Computed values

When GaZnY₂GeAsO₂ (R3m) is calculated with HSE06, the complexity factor of the electrons in HSE06 is 11.7, the electron mass in HSE06, in the lightest direction is 0.28 mₑ, the electron mass in HSE06, in the heaviest direction is 5.18 mₑ, the least vertical distance from the electrons' band to the next, near its edge, in HSE06 is 0.46 eV, the assured complexity factor of the electrons in HSE06 is 1.7 and the assured density-of-states mass of the electrons in HSE06 is 0.53 mₑ. We ran HSE06 on Al₂Si₇C₇N₂ (P3m1) and found that its complexity factor of the electrons in HSE06 is 4, its electron mass in HSE06, in the lightest direction is 0.31 mₑ, its electron mass in HSE06, in the heaviest direction is 3.45 mₑ, its least vertical distance from the electrons' band to the next, near its edge, in HSE06 is 0.87 eV, its assured complexity factor of the electrons in HSE06 is 4 and its assured density-of-states mass of the electrons in HSE06 is 1.12 mₑ. We ran HSE06 on ScSbSe₃ (R3m) and found that its complexity factor of the electrons in HSE06 is 1.4, its electron mass in HSE06, in the lightest direction is 0.46 mₑ, its electron mass in HSE06, in the heaviest direction is 0.90 mₑ, its least vertical distance from the electrons' band to the next, near its edge, in HSE06 is 0.50 eV, its assured complexity factor of the electrons in HSE06 is 1.4 and its assured density-of-states mass of the electrons in HSE06 is 0.68 mₑ. We ran HSE06 on Ga2S3 (R-3m) and found that its complexity factor of the electrons in HSE06 is 3.4, its electron mass in HSE06, in the lightest direction is 0.24 mₑ, its electron mass in HSE06, in the heaviest direction is 0.31 mₑ, its assured complexity factor of the electrons in HSE06 is 3.4, its assured density-of-states mass of the electrons in HSE06 is 0.59 mₑ and its least vertical distance from the electrons' band to the next, near its edge, in HSE06, up to 5 eV is 3.03 eV. When GaGeSe (P3̄m1) is calculated with HSE06, the complexity factor of the electrons in HSE06 is 0.9, the electron mass in HSE06, in the lightest direction is 0.12 mₑ, the electron mass in HSE06, in the heaviest direction is 0.12 mₑ, the least vertical distance from the electrons' band to the next, near its edge, in HSE06 is 0.56 eV, the assured complexity factor of the electrons in HSE06 is 0.9 and the assured density-of-states mass of the electrons in HSE06 is 0.11 mₑ. We ran HSE06 on ZnGa2GeN4 (I-4) and found that its complexity factor of the electrons in HSE06 is 1, its electron mass in HSE06, in the lightest direction is 0.20 mₑ, its electron mass in HSE06, in the heaviest direction is 0.21 mₑ, its least vertical distance from the electrons' band to the next, near its edge, in HSE06 is 1.55 eV, its assured complexity factor of the electrons in HSE06 is 1 and its assured density-of-states mass of the electrons in HSE06 is 0.20 mₑ. When Cu2ZnGaSi2P3S3 (P2) is calculated with HSE06, the complexity factor of the electrons in HSE06 is 1.4, the electron mass in HSE06, in the lightest direction is 0.25 mₑ, the least vertical distance from the electrons' band to the next, near its edge, in HSE06 is 0.13 eV, the assured complexity factor of the electrons in HSE06 is 1.4, the assured density-of-states mass of the electrons in HSE06 is 0.49 mₑ and the least vertical distance from the electrons' band to the next, near its edge, in HSE06, up to 5 eV is 0.13 eV. When In₂Se₃ (indium sesquiselenide) (P6₃mc) is calculated with HSE06, the complexity factor of the electrons in HSE06 is 7.2, the electron mass in HSE06, in the lightest direction is 0.27 mₑ, the electron mass in HSE06, in the heaviest direction is 1.19 mₑ, the least vertical distance from the electrons' band to the next, near its edge, in HSE06 is 0.00 eV, the assured complexity factor of the electrons in HSE06 is 7.2 and the assured density-of-states mass of the electrons in HSE06 is 1.34 mₑ. We ran HSE06 on beta-NaFeO2-type zinc germanium dinitride and found that its complexity factor of the electrons in HSE06 is 1, its electron mass in HSE06, in the lightest direction is 0.21 mₑ, its electron mass in HSE06, in the heaviest direction is 0.24 mₑ, its least vertical distance from the electrons' band to the next, near its edge, in HSE06 is 2.48 eV, its assured complexity factor of the electrons in HSE06 is 1 and its assured density-of-states mass of the electrons in HSE06 is 0.22 mₑ. We ran HSE06 on MgSb₂I₂ (R3̄m) and found that its complexity factor of the electrons in HSE06 is 17.9, its electron mass in HSE06, in the lightest direction is 0.28 mₑ, its electron mass in HSE06, in the heaviest direction is 0.79 mₑ, its least vertical distance from the electrons' band to the next, near its edge, in HSE06 is 0.46 eV, its assured complexity factor of the electrons in HSE06 is 15.0 and its assured density-of-states mass of the electrons in HSE06 is 2.17 mₑ. When LiBiSe2 (R-3m) is calculated with HSE06, the complexity factor of the electrons in HSE06 is 1.2, the electron mass in HSE06, in the lightest direction is 0.17 mₑ, the electron mass in HSE06, in the heaviest direction is 0.84 mₑ, the least vertical distance from the electrons' band to the next, near its edge, in HSE06 is 1.69 eV, the assured complexity factor of the electrons in HSE06 is 1.2 and the assured density-of-states mass of the electrons in HSE06 is 0.26 mₑ. When HgMg₂Te₃ (I4̄m2) is calculated with HSE06, the complexity factor of the electrons in HSE06 is 0.9, the electron mass in HSE06, in the lightest direction is 0.15 mₑ, the electron mass in HSE06, in the heaviest direction is 0.16 mₑ, the least vertical distance from the electrons' band to the next, near its edge, in HSE06 is 1.6 eV, the assured complexity factor of the electrons in HSE06 is 0.9 and the assured density-of-states mass of the electrons in HSE06 is 0.15 mₑ.